| compound | symmetry | case | functional | energy relative to the unstrained structure [meV/atom] | tension-positive uniaxial stress [GPa] |
|---|---|---|---|---|---|
| orthorhombic Co3Ni3Cd2N2 | Pmmm | +1.5% [100] uniaxial strain | PET-OMat-S (machine-learned potential) | 1.724 | 3.173 |